First-principles data

* amorphous HfO2 with 6.7×10¹⁴ OH/cm², reaction HfCl4 → HfCl3* + Cl* at a full inhibitor layer of isopropanol (bound by iPrOH + OH* → C3H7O* + H2O; 5.0 per nm²), 1.19 nm² cell: HSE06-D3(BJ)//r2SCAN+rVV10 (remark: not checked against measurements; includes a rearrangement of the surface; one patch of a glass that a learned potential made; other bonds change too) adsorbed-product state energy with respect to the isolated reactants -0.90 eV